First-principles data

rutile O$_{2}$Sn (space group No. 136), Ga-for-Sn substitution complexed with a Ga-for-Sn substitution ($\mathrm{Ga_{Sn}}$–$\mathrm{Ga_{Sn}}$), in its lowest form at each charge / DFT (r2SCAN) (remark: not checked against measurements) / relaxation volume (charge -1, Fermi level at the valence band top) -8.2 Å³ / relaxation volume (charge -1, Fermi level at the conduction band bottom) -16.8 Å³
wurtzite AlN (space group P63mc), O on N's site next to Ti on Al's site, in its lowest form at each charge / DD-r2SCAN (remark: not checked against measurements) / relaxation volume (charge 0) 5.7 Å³ / slope of the formation energy with tensile biaxial strain in the (001) plane (charge 0) -196 meV/% / slope of the formation energy with tensile strain under uniaxial stress along [100] (charge 0, minimum over orientations) -79 meV/% / slope of the formation energy with tensile strain under uniaxial stress along [100] (charge 0, maximum over orientations) -51 meV/%
3C-SiC (space group F-43m), Sc on Si's site, in its lowest form at each charge / hybrid DFT (HSE06) (remark: not checked against measurements) / relaxation volume (charge 0) 9.4 Å³ / slope of the formation energy with tensile biaxial strain in the (001) plane (charge 0) -181 meV/% / slope of the formation energy with tensile strain under uniaxial stress along [110] (charge 0, minimum over orientations) -98 meV/% / slope of the formation energy with tensile strain under uniaxial stress along [110] (charge 0, maximum over orientations) -94 meV/%
MgO (space group Fm-3m), Ga on Mg's site next to a vacancy of Mg, in its lowest form at each charge / hybrid DFT (HSE06) (remark: not checked against measurements) / relaxation volume (charge -1, Fermi level at the valence band top) 0.6 Å³ / relaxation volume (charge -1, Fermi level at the conduction band bottom) -9.7 Å³ / slope of the formation energy with tensile biaxial strain in the (001) plane (charge -1, Fermi level at the valence band top, minimum over orientations) -15 meV/% / slope of the formation energy with tensile biaxial strain in the (001) plane (charge -1, Fermi level at the valence band top, maximum over orientations) 2 meV/% / slope of the formation energy with tensile strain under uniaxial stress along [110] (charge -1, Fermi level at the valence band top, minimum over orientations) -7 meV/% / slope of the formation energy with tensile strain under uniaxial stress along [110] (charge -1, Fermi level at the valence band top, maximum over orientations) 9 meV/%
diamond-cubic Ge (space group Fd-3m), S on Ge's site next to Sn on Ge's site, in its lowest form at each charge / hybrid DFT (HSE06) / relaxation volume (charge 0) 12.0 Å³ / slope of the formation energy with tensile biaxial strain in the (001) plane (charge 0, minimum over orientations) -84 meV/% / slope of the formation energy with tensile biaxial strain in the (001) plane (charge 0, maximum over orientations) -43 meV/% / slope of the formation energy with tensile strain under uniaxial stress along [110] (charge 0, minimum over orientations) -89 meV/% / slope of the formation energy with tensile strain under uniaxial stress along [110] (charge 0, maximum over orientations) 7 meV/%
fluorite CaF$_{2}$, F vacancy complexed with the F vacancy ($\mathrm{V_{F}}$–$\mathrm{V_{F}}$), in its lowest form at each charge / hybrid DFT (HSE06) (remark: not checked against measurements) / relaxation volume (charge +1, Fermi level at the valence band top) 1.6 Å³ / relaxation volume (charge +1, Fermi level at the conduction band bottom) 13.8 Å³
monoclinic HfO$_{2}$ (space group No. 14), N interstitial defect complexed with a Nb-for-Hf substitution ($\mathrm{N_{i}}$–$\mathrm{Nb_{Hf}}$), in its lowest form at each charge / DFT (r2SCAN) (remark: not checked against measurements) / relaxation volume (charge 0) 5.4 Å³ / slope of the formation energy with tensile biaxial strain in the (001) plane (charge 0) 77 meV/% / slope of the formation energy with tensile strain under uniaxial stress along [100] (charge 0) -28 meV/%
rutile GeO$_{2}$, Ca interstitial defect ($\mathrm{Ca_{i}}$), in the lowest form on its migration path / DFT (r2SCAN) (remark: a rival form or path lies close; not checked against measurements) / relaxation volume (charge +2, Fermi level at the valence band top) 25.5 Å³ / relaxation volume (charge +2, Fermi level at the conduction band bottom) 41.9 Å³
Ni-Al compound Ni$_{3}$Al (space group No. 221), N bound to the Al vacancy, N next to 5 Ni, one Ni atom moved from its own site to a site of Al / DFT (r2SCAN) (remark: run without spin, though r2SCAN would give the crystal moments; rough, from a coarse k-mesh) / relaxation volume 2.4 Å³
hexagonal GaN, H interstitial defect complexed with a Sn-for-Ga substitution ($\mathrm{H_{i}}$–$\mathrm{Sn_{Ga}}$), in its lowest form at each charge / hybrid DFT (HSE06) (remark: not checked against measurements) / relaxation volume (charge 0) 9.4 Å³ / slope of the formation energy with tensile biaxial strain in the (001) plane (charge 0) -150 meV/% / slope of the formation energy with tensile strain under uniaxial stress along [100] (charge 0, minimum over orientations) -59 meV/% / slope of the formation energy with tensile strain under uniaxial stress along [100] (charge 0, maximum over orientations) -47 meV/%
V$_{2}$N (vanadium nitride) (space group No. 162), migration of the B interstitial, at the highest saddle for diffusion within the (001) plane, B next to 6 V / DFT (r2SCAN) (remark: rough, from a coarse k-mesh) / relaxation volume 6.6 Å³
zinc blende CdTe (space group No. 216), Cd vacancy complexed with an As-for-Te substitution ($\mathrm{V_{Cd}}$–$\mathrm{As_{Te}}$), in its lowest form at each charge / DD-r2SCAN (remark: not checked against measurements) / relaxation volume (charge -2, Fermi level at the valence band top) -32.1 Å³ / relaxation volume (charge -2, Fermi level at the conduction band bottom) -59.0 Å³ / slope of the formation energy with tensile biaxial strain in the (001) plane (charge -2, Fermi level at the valence band top) 55 meV/% / slope of the formation energy with tensile strain under uniaxial stress along [110] (charge -2, Fermi level at the valence band top, minimum over orientations) 22 meV/% / slope of the formation energy with tensile strain under uniaxial stress along [110] (charge -2, Fermi level at the valence band top, maximum over orientations) 33 meV/%
α-Al$_{2}$O$_{3}$, Hf-for-Al substitution complexed with a Cl-for-O substitution ($\mathrm{Hf_{Al}}$–$\mathrm{Cl_{O}}$), in its lowest form at each charge / DFT (r2SCAN) (remark: not checked against measurements) / relaxation volume (charge +1, Fermi level at the valence band top) 22.1 Å³ / relaxation volume (charge +1, Fermi level at the conduction band bottom) 30.1 Å³
cubic AsGa, Se-for-As substitution complexed with an As-on-Ga antisite ($\mathrm{Se_{As}}$–$\mathrm{As_{Ga}}$), in its lowest form at each charge / DFT (r2SCAN) / relaxation volume (charge +1, Fermi level at the valence band top) 12.4 Å³ / relaxation volume (charge +1, Fermi level at the conduction band bottom) 30.1 Å³ / slope of the formation energy with tensile biaxial strain in the (001) plane (charge +1, Fermi level at the valence band top) -64 meV/% / slope of the formation energy with tensile strain under uniaxial stress along [110] (charge +1, Fermi level at the valence band top, minimum over orientations) -77 meV/% / slope of the formation energy with tensile strain under uniaxial stress along [110] (charge +1, Fermi level at the valence band top, maximum over orientations) 14 meV/%
monoclinic ZrO2 (space group P21/c), C on O's site next to Ge on Zr's site, in its lowest form at each charge / hybrid DFT (HSE06) (remark: not checked against measurements) / relaxation volume (charge +2, Fermi level at the valence band top) 6.7 Å³ / relaxation volume (charge +2, Fermi level at the conduction band bottom) 5.6 Å³ / slope of the formation energy with tensile biaxial strain in the (001) plane (charge +2, Fermi level at the valence band top) 49 meV/% / slope of the formation energy with tensile strain under uniaxial stress along [100] (charge +2, Fermi level at the valence band top) 85 meV/%
ZrN (space group Fm-3m), He migration by the interstitial mechanism, at the highest saddle for diffusion in three dimensions, He next to 2 Zr and 2 N / DFT (r2SCAN) (remark: rough, from a coarse k-mesh) / relaxation volume 7.8 Å³
alpha-quartz O$_{2}$Si, C-for-Si substitution complexed with an Al-for-Si substitution ($\mathrm{C_{Si}}$–$\mathrm{Al_{Si}}$), in its lowest form at each charge / DFT (r2SCAN) (remark: not checked against measurements) / relaxation volume (charge 0) 1.4 Å³
C (space group Fd-3m), Bi on C's site next to a vacancy of C, in the lowest form on its migration path / hybrid DFT (HSE06) (remark: depends on the cell's size; the same calculation in r2SCAN missed its lab check) / relaxation volume (charge -1, Fermi level at the valence band top) 13.7 Å³ / relaxation volume (charge -1, Fermi level at the conduction band bottom) 12.8 Å³
diamond cubic Si, Se on a lattice site complexed with Au on a lattice site ($\mathrm{Se_{Si}}$–$\mathrm{Au_{Si}}$), in its lowest form at each charge / hybrid DFT (HSE06) / relaxation volume (charge -1, Fermi level at the valence band top) 7.9 Å³ / relaxation volume (charge -1, Fermi level at the conduction band bottom) 10.8 Å³ / slope of the formation energy with tensile biaxial strain in the (001) plane (charge -1, Fermi level at the valence band top) -61 meV/% / slope of the formation energy with tensile strain under uniaxial stress along [110] (charge -1, Fermi level at the valence band top, minimum over orientations) -33 meV/% / slope of the formation energy with tensile strain under uniaxial stress along [110] (charge -1, Fermi level at the valence band top, maximum over orientations) -24 meV/%
zinc blende SeZn, Se vacancy complexed with the Se vacancy ($\mathrm{V_{Se}}$–$\mathrm{V_{Se}}$), in its lowest form at each charge / DFT (r2SCAN) (remark: the pair may not be bound; not checked against measurements) / relaxation volume (charge +4, Fermi level at the valence band top) 56.2 Å³ / relaxation volume (charge +4, Fermi level at the conduction band bottom) 98.3 Å³ / slope of the formation energy with tensile biaxial strain in the (001) plane (charge +4, Fermi level at the valence band top, minimum over orientations) -191 meV/% / slope of the formation energy with tensile biaxial strain in the (001) plane (charge +4, Fermi level at the valence band top, maximum over orientations) -186 meV/% / slope of the formation energy with tensile strain under uniaxial stress along [110] (charge +4, Fermi level at the valence band top, minimum over orientations) -100 meV/% / slope of the formation energy with tensile strain under uniaxial stress along [110] (charge +4, Fermi level at the valence band top, maximum over orientations) -87 meV/%
HfSiO4 (space group I41/amd), Al on Si's site next to Ti on Hf's site, in its lowest form at each charge / DFT (r2SCAN) (remark: not checked against measurements) / relaxation volume (charge -1, Fermi level at the valence band top) -1.2 Å³ / relaxation volume (charge -1, Fermi level at the conduction band bottom) -5.2 Å³ / slope of the formation energy with tensile biaxial strain in the (001) plane (charge -1, Fermi level at the valence band top) 116 meV/% / slope of the formation energy with tensile strain under uniaxial stress along [100] (charge -1, Fermi level at the valence band top, minimum over orientations) 52 meV/% / slope of the formation energy with tensile strain under uniaxial stress along [100] (charge -1, Fermi level at the valence band top, maximum over orientations) 58 meV/%
hexagonal La$_{2}$O$_{3}$, Au interstitial defect ($\mathrm{Au_{i}}$), in the lowest form on its migration path / DFT (PBEsol) (remark: a rival form or path lies close; not checked against measurements) / relaxation volume (charge +1, Fermi level at the valence band top) 29.9 Å³ / relaxation volume (charge +1, Fermi level at the conduction band bottom) 30.2 Å³
B3 AlAs, Sn interstitial defect ($\mathrm{Sn_{i}}$), in the lowest form on its migration path / DFT (PBEsol) (remark: a rival form or path lies close; not checked against measurements) / relaxation volume (charge +2, Fermi level at the valence band top) 25.8 Å³ / relaxation volume (charge +2, Fermi level at the conduction band bottom) 18.4 Å³
wurtzite BeO, O vacancy complexed with a F-for-O substitution ($\mathrm{V_{O}}$–$\mathrm{F_{O}}$), in its lowest form at each charge / DFT (r2SCAN) (remark: not checked against measurements) / relaxation volume (charge +1, Fermi level at the valence band top) 0.2 Å³ / relaxation volume (charge +1, Fermi level at the conduction band bottom) 8.1 Å³ / slope of the formation energy with tensile biaxial strain in the (001) plane (charge +1, Fermi level at the valence band top) 68 meV/% / slope of the formation energy with tensile strain under uniaxial stress along [100] (charge +1, Fermi level at the valence band top, minimum over orientations) 18 meV/% / slope of the formation energy with tensile strain under uniaxial stress along [100] (charge +1, Fermi level at the valence band top, maximum over orientations) 29 meV/%